ordered Ta1.25Nb0.75C (P2_1/m), neutral C vacancy, in the carbon-rich limit / r²SCAN / E_f: 3.29 eV
Cs7Rb2Ag3As2I6 (R-3m), neutral I vacancy, I-rich / r2SCAN+rVV10 / E_f: 3.74 eV
CdAlSbS (R3m), neutral S vacancy, S-rich / r2SCAN+rVV10 / E_f: 3.49 eV
Cl5 Nb1 (C2/m), neutral Nb vacancy, in the niobium-rich limit / r2SCAN+rVV10 / E_f: 9.83 eV
Mg1 Se1 Si1 Sr4 Te2 (P6_3/mmc), neutral Se vacancy, in the selenium-rich limit / r2SCAN+rVV10 / E_f: 5.22 eV
Ba3Sr3Bi2N2 (P63/mmc), neutral Ba vacancy, Ba-rich / r2SCAN+rVV10 / E_f: 2.98 eV
Cr2 Li1 N3 (P-3m1), neutral N vacancy, in the nitrogen-rich limit / r²SCAN / E_f: -0.44 eV
As2 O9 Zr2 (Cmce), neutral O vacancy, in the oxygen-rich limit / r2SCAN0 / E_f: 2.46 eV
Ge2 N3 Ti4 (P6_3/mmc), neutral Ge vacancy, in the germanium-rich limit / r²SCAN / E_f: 0.13 eV
Rh1 Sn4 Y4 (C2/m), neutral Sn vacancy, in the tin-rich limit / r²SCAN / E_f: 2.29 eV
Ba1 Sc2 Se4 (Pnma), neutral Se vacancy, in the selenium-rich limit / r²SCAN / E_f: 3.96 eV
Sr16Ge3As2Te7 (P1), neutral Te vacancy, Te-rich / r2SCAN+rVV10 / E_f: 4.43 eV
Hf2 N2 Sc1 Tl1 (P6_3/mmc), neutral N vacancy, in the nitrogen-rich limit / DFT-LDA / E_f: 4.67 eV
H2 O2 Zn2 (Pmn2_1), neutral Zn vacancy, in the zinc-rich limit / r²SCAN / E_f: 0.11 eV
Ag8 Li2 Mg5 Pb5 S20 (C2), neutral Ag vacancy, in the silver-rich limit / r2SCAN+rVV10 / E_f: 1.30 eV
Co1 Li5 N3 (Imm2), neutral N vacancy, in the nitrogen-rich limit / r²SCAN / E_f: 0.60 eV
Sb1 Te20 Tm12 (P2/m), neutral Te vacancy, in the tellurium-rich limit / r2SCAN+rVV10 / E_f: 0.35 eV
Al1 Ge8 Hf7 Pt8 (F-43m), neutral Hf vacancy, in the hafnium-rich limit / r²SCAN / E_f: 4.47 eV
B2 Fe1 Ir5 Mg2 (P4/mbm), neutral Mg vacancy, in the magnesium-rich limit / r²SCAN / E_f: 3.17 eV
Ge1 O4 Th1 (I4_1/a), neutral Ge vacancy, in the germanium-rich limit / r²SCAN / E_f: 10.23 eV
Pb1 Sn1 Te2 (Pmc2_1), neutral Sn vacancy, in the tin-rich limit / r2SCAN+rVV10 / E_f: 1.45 eV
Ag1 Cs5 P2 (P6_3/mmc), neutral Ag vacancy, in the silver-rich limit / r²SCAN / E_f: 1.48 eV
LaPd5 (P6/mmm), neutral Pd vacancy, Pd-rich / GGA-PBEsol / E_f: 1.19 eV
O6 Sc3 Ti1 (Ia-3), neutral Ti vacancy, in the titanium-rich limit / r2SCAN+U / E_f: 3.81 eV